{"compound": "L21 ScAu2In", "system": "(111)-oriented surface, outermost layer In, subsurface Au and, on the other side, outermost layer Au, subsurface Sc", "method": "DFT (r2SCAN)", "γ_avg [J m-2]": 1.12, "directionally averaged mean tensile surface stress f [N/m]": 1.6}
{"compound": "NiAsO2", "space_group": "P2/c", "system": "(101)-oriented surface, outermost layer O, subsurface NiAs0.5 (out of NiAs) and O and, on the other side, outermost layer 0.5 As (out of NiAs), subsurface O", "method": "DFT (r2SCAN)", "γ_avg [J m-2]": 0.61, "directionally averaged mean tensile surface stress f [N/m]": 1.1}
{"compound": "Y3Ag3Ga8", "space_group": "Immm", "system": "(011)-oriented surface, outermost layer half a layer of Ga, subsurface Ga and Y and, on the other side, outermost layer half a layer of Ga, subsurface Ga and YAg", "method": "DFT (r2SCAN)", "γ_avg [J m-2]": 1.12, "directionally averaged mean tensile surface stress f [N/m]": 1.7}
{"compound": "Zr3Cu4Ge2", "space_group": "P-62m", "system": "(11-20)-oriented surface, outermost layer 2 Cu, subsurface CuGe2 and, on the other side, outermost layer Cu, subsurface 2 Zr", "method": "DFT (r2SCAN)", "γ_avg [J m-2]": 1.89, "directionally averaged mean tensile surface stress f [N/m]": 1.5}
{"compound": "La7Pd3", "space_group": "P6_3mc", "system": "(10-11)-oriented surface, outermost layer LaPd2, subsurface 4 La and, on the other side, outermost layer Pd, subsurface 3 La and 2 La", "method": "DFT (r2SCAN)", "γ_avg [J m-2]": 0.90, "directionally averaged mean tensile surface stress f [N/m]": 0.6}
{"compound": "Sr5Pd2In", "space_group": "I4/mcm", "system": "(101)-oriented surface, outermost layer Sr, subsurface Sr and Pd and, on the other side, outermost layer Sr, subsurface Pd", "method": "DFT (r2SCAN)", "γ_avg [J m-2]": 0.58, "directionally averaged mean tensile surface stress f [N/m]": 0.4}
{"compound": "CaIrZn3", "space_group": "P4/nmm", "system": "(001)-oriented surface, outermost layer Zn, subsurface 2 Ca and, on the other side, outermost layer Ir, subsurface 4 Zn", "method": "DFT (r2SCAN)", "γ_avg [J m-2]": 1.22, "directionally averaged mean tensile surface stress f [N/m]": 0.6}
{"compound": "BaPtAuSn2", "space_group": "P4/nmm", "system": "(101) surface, ending in 2 Ba over AuSn and, on the other side, ending in AuSn over PtSn", "method": "DFT (r2SCAN)", "γ_avg [J m-2]": 0.84, "directionally averaged mean tensile surface stress f [N/m]": 1.1}
{"compound": "ordered Mg0.5Hg0.5SiAs2", "space_group": "I-4", "system": "(001)-oriented surface, outermost layer half a layer of HgSi, subsurface 2 As", "method": "DFT (r2SCAN)", "γ_avg [J m-2]": 0.85, "occupied surface-state energy relative to the VBM [eV]": 0.20, "energy separation of unfilled surface states below the conduction-band bottom [eV]": 0.42, "directionally averaged mean tensile surface stress f [N/m]": 0.7}
{"compound": "NiCu3", "space_group": "Cmmm", "system": "(001)-oriented surface, outermost layer NiCu, subsurface 2 Cu and, on the other side, outermost layer 2 Cu, subsurface NiCu", "method": "DFT (r2SCAN)", "γ_avg [J m-2]": 2.05, "directionally averaged mean tensile surface stress f [N/m]": 1.4}
{"compound": "V5Si", "space_group": "Cmmm", "system": "(001)-oriented surface, outermost layer V2Si, subsurface 3 V and, on the other side, outermost layer 3 V, subsurface V2Si", "method": "DFT (r2SCAN)", "γ_avg [J m-2]": 2.38, "directionally averaged mean tensile surface stress f [N/m]": 2.6}
{"compound": "Cr5B2P", "space_group": "I4/mcm", "system": "(101)-oriented surface, outermost layer P, subsurface Cr and, on the other side, outermost layer Cr, subsurface B", "method": "DFT (r2SCAN)", "γ_avg [J m-2]": 2.75, "directionally averaged mean tensile surface stress f [N/m]": 0.8}
{"compound": "CdSnSbAs", "space_group": "Cc", "system": "(001)-oriented surface, outermost layer half a layer of SbAs, subsurface CdSn", "method": "r2SCAN+rVV10", "γ_avg [J m-2]": 0.66, "directionally averaged mean tensile surface stress f [N/m]": 0.9}
{"compound": "Zr3O", "space_group": "R-3c", "system": "(11-23)-oriented surface, outermost layer O, subsurface 3 Zr and, on the other side, outermost layer 3 Zr, subsurface O", "method": "DFT (r2SCAN)", "γ_avg [J m-2]": 1.82, "directionally averaged mean tensile surface stress f [N/m]": 1.9}
{"compound": "Co3InSnS2", "space_group": "R-3m", "system": "(01-12)-oriented surface, outermost layer CoInSn, subsurface S and, on the other side, outermost layer S, subsurface 2 Co", "method": "DFT (r2SCAN)", "γ_avg [J m-2]": 1.15, "directionally averaged mean tensile surface stress f [N/m]": 0.7}
{"compound": "Nb3Se4", "space_group": "P6_3/m", "system": "(10-10)-oriented surface, outermost layer Nb, subsurface Se and, on the other side, outermost layer Se, subsurface 2 Se", "method": "DFT (r2SCAN)", "γ_avg [J m-2]": 0.63, "directionally averaged mean tensile surface stress f [N/m]": 0.9}
{"compound": "La2Au4Zn3Al", "space_group": "P-4m2", "system": "(001) surface, ending in La over Au and, on the other side, ending in Zn over 2 Au", "method": "DFT (r2SCAN)", "γ_avg [J m-2]": 1.12, "directionally averaged mean tensile surface stress f [N/m]": 1.2}
{"compound": "ZrFe2Si2", "space_group": "I4/mmm", "system": "(001)-oriented surface, outermost layer Zr, subsurface Si and, on the other side, outermost layer Si, subsurface 2 Fe", "method": "DFT (r2SCAN)", "γ_avg [J m-2]": 2.33, "directionally averaged mean tensile surface stress f [N/m]": -0.6}
{"compound": "MoAl5", "space_group": "R-3c", "system": "(10-11)-oriented surface, outermost layer Al, subsurface Al, Al, Al and Mo and, on the other side, outermost layer Al, subsurface Mo", "method": "DFT (r2SCAN)", "γ_avg [J m-2]": 1.73, "directionally averaged mean tensile surface stress f [N/m]": 1.4}
{"compound": "alpha-PdSn2", "system": "(101)-oriented surface, outermost layer Sn, subsurface 2 Sn and Pd and, on the other side, outermost layer Sn, subsurface Pd", "method": "DFT (r2SCAN)", "γ_avg [J m-2]": 0.70, "directionally averaged mean tensile surface stress f [N/m]": 0.5}
{"compound": "Ti3SiC", "space_group": "Cmcm", "system": "(010) surface, ending in 2 Si over 2 Ti and, on the other side, ending in 2 Ti over Ti", "method": "DFT (r2SCAN)", "γ_avg [J m-2]": 2.57, "directionally averaged mean tensile surface stress f [N/m]": 0.7}
{"compound": "Pt2ZrAl", "space_group": "P6_3/mmc", "system": "(0001)-oriented surface, outermost layer Pt, subsurface Al and, on the other side, outermost layer Zr, subsurface Pt", "method": "DFT (r2SCAN)", "γ_avg [J m-2]": 2.02, "directionally averaged mean tensile surface stress f [N/m]": 0.7}
{"compound": "Ti8C2N3", "space_group": "C2/m", "system": "(001)-oriented surface, outermost layer 4 Ti, subsurface C2N2 and, on the other side, outermost layer N, subsurface 4 Ti", "method": "DFT (r2SCAN)", "γ_avg [J m-2]": 2.50, "directionally averaged mean tensile surface stress f [N/m]": 0.7}
{"compound": "ZrFe5P3", "space_group": "Pnma", "system": "(100)-oriented surface, outermost layer ZrFe, subsurface Fe", "method": "DFT (r2SCAN)", "γ_avg [J m-2]": 2.07, "directionally averaged mean tensile surface stress f [N/m]": -1.8}
{"compound": "Ba2In3Sn", "space_group": "Cm", "system": "(100) surface, ending in half a plane of Ba over In and, on the other side, ending in half a plane of Ba over Ba and In", "method": "DFT (r2SCAN)", "γ_avg [J m-2]": 0.59, "directionally averaged mean tensile surface stress f [N/m]": 0.1}
{"compound": "cubic SrMoO3", "space_group": "Pm-3m", "system": "(210) surface, ending in MoO1.5 (out of MoO2) over SrO and, on the other side, ending in 0.5 O (out of MoO2) over SrO", "method": "DFT (r2SCAN)", "γ_avg [J m-2]": 1.52, "directionally averaged mean tensile surface stress f [N/m]": 0.6}
{"compound": "YNi2Ge2", "space_group": "I4/mmm", "system": "(001) surface, ending in Ge over 2 Ni and, on the other side, ending in Y over Ge", "method": "DFT (r2SCAN)", "γ_avg [J m-2]": 1.51, "directionally averaged mean tensile surface stress f [N/m]": 0.3}
{"compound": "MgBeTe2", "space_group": "I-42d", "system": "(101)-oriented surface, outermost layer half a layer of Te, subsurface Be and, on the other side, outermost layer half a layer of Te, subsurface Mg", "method": "r2SCAN+rVV10", "γ_avg [J m-2]": 0.72, "occupied surface-state energy relative to the VBM [eV]": 1.11, "directionally averaged mean tensile surface stress f [N/m]": 0.2}
{"compound": "In2AlN3", "space_group": "Cmc2_1", "system": "(110)-oriented surface, outermost layer InAlN, subsurface N and, on the other side, outermost layer N, subsurface In", "method": "DFT (r2SCAN)", "γ_avg [J m-2]": 1.77, "directionally averaged mean tensile surface stress f [N/m]": -0.2}
{"compound": "Sr2Pd2Ge", "space_group": "Fdd2", "system": "(111) surface, ending in SrPd over Sr and, on the other side, ending in Sr over Ge", "method": "DFT (r2SCAN)", "γ_avg [J m-2]": 0.77, "directionally averaged mean tensile surface stress f [N/m]": 1.2}
{"compound": "BaMg2Ti2O7", "space_group": "Imm2", "system": "(010)-oriented surface, outermost layer BaO, subsurface TiO2 and, on the other side, outermost layer TiO2, subsurface O", "method": "DFT (r2SCAN)", "γ_avg [J m-2]": 1.29, "occupied surface-state energy relative to the VBM [eV]": 0.94, "directionally averaged mean tensile surface stress f [N/m]": 1.9}
{"compound": "LaPd4Sb", "space_group": "Cmmm", "system": "(110)-oriented surface, outermost layer LaPd, subsurface Pd and, on the other side, outermost layer Pd, subsurface PdSb", "method": "DFT (r2SCAN)", "γ_avg [J m-2]": 1.26, "directionally averaged mean tensile surface stress f [N/m]": 1.5}